* orthorhombic InGaPAs (Pmn2_1, no. 31): PBE cell volume per atom 25.0 Å^3/atom
* Rb2KAuO (P4/mmm): PBE formation energy from the elements -0.68 eV/atom
* Sc2GeSiO7 (Cm): HSE06 calculated energy band gap 6.45 eV
* rhombohedral YLuAsBi (R3m, no. 160): PET-OMAD-S (machine-learned potential) formation energy from the elements -1.09 eV/atom
* TiGe2, (001) film, thickness ≈ 11 Å, Nb substituted for the outermost Ti: PBE E_vac − EF 4.15 eV
* Na3LiS6 (Cm): rSCAN (remark: doubtful: it includes the strain energy of another functional's geometry) enthalpy of mixing ΔH_mix from the Cmc21 end members Na2S3 and Li2S3 11.76 meV atom⁻¹
* tetragonal Mg3H2Cl4 (I4/mmm, no. 139): HSE06@PBE calculated direct band gap 5.221 eV
* fcc Ti, substitutional tin atom, 1 in every 27 substituted: PBE unit-cell edge length a 4.120 angstrom, mean distance between the dopant and its 12 nearest neighbours 2.962 angstrom, lattice volume change on a per-atom basis 1.105 %
* (1 1 0) tetragonal CoNiSnSi surface (P4mm, no. 99), d_slab = 9.1 Å: LDA surface energy 1.05 J/m2
* Ti2Zn, (001) film, thickness: approx. 11 Å: r²SCAN DOS near EF (about ±0.2 eV) 1.234 states/eV per atom
* (0 1 0) orthorhombic Y2O3 surface (Pbcn, no. 60), d_slab = 11.6 Å: LDA ionisation energy 5.51 eV
* (1 1 0) tetragonal RuRhAl2 surface (P4/mmm, no. 123), d_slab = 10.5 Å: BLYP E_vac − EF 4.37 eV
* monoclinic ScGaAl2N4 (Pm, no. 6): HSE06 calculated largest gap near EF 4.518 eV, calculated energy gap between occupied and unoccupied states 4.518 eV
* monoclinic Pt3SSe5 (Cm, no. 8), sheet, thickness 1 layer: PBE+D3(BJ) (remark: doubtful) ionisation energy 5.61 eV
* rhombohedral KBiO3 (R-3, no. 148): PBE cell volume per atom 18.0 Å^3/atom
* (1 0 0) orthorhombic TiSiO4 surface (Cmmm, no. 65), d_slab = 15.7 Å: PBE calculated direct band gap 0.947 eV
* orthorhombic WB4 (Immm, no. 71), carbon dopant on a boron site, doped at 1 in 32, biaxially strained by +1.5% in the (001) plane: PBEsol unit-cell edge length a 3.002 angstrom, b 5.026 angstrom, unit-cell parameter c 5.736 angstrom, mean distance between the dopant and its 4 nearest neighbours 1.888 angstrom, lattice volume change on a per-atom basis -0.297 %
* (0 0 1) rocksalt ZrN surface, d_slab = 15.9 Å: r2SCAN+rVV10 DOS near EF (about ±0.2 eV) 0.338 states/eV per atom
* Ge3N4 (P31c), neutral N vacancy (site 4 of 4), 28-atom cell: PBEsol (remark: doubtful: the moment doesn't fit the electron count, so bands are partly filled on this k-mesh) total spin moment per cell 0.551 μ_B, maximum local spin moment 0.067 μ_B
* orthorhombic Ag4Cu3Al (Pmm2, no. 25): LDA (VWN) DOS near EF (about ±0.4 eV) 0.292 states/eV per atom
* (11-20) rhombohedral LiBiO3 surface (R-3c, no. 167), d_slab = 5.5 Å: LDA (remark: doubtful: it includes the strain energy of another functional's geometry) surface energy 1.21 J/m2
* (11-20) trigonal PtNiCuAl2 surface (P3m1, no. 156), d_slab = 6.1 Å: PBEsol surface energy 1.68 J/m2
* monoclinic AlGa5NP2As3 (Cm, no. 8): r²SCAN enthalpy of mixing ΔH_mix from the Cm end members Ga6NP2As3 and Al6NP2As3 -26.32 meV atom⁻¹
* monoclinic Hf2GeSiO8 (C2/m, no. 12): PBEsol formation energy from the elements -2.83 eV/atom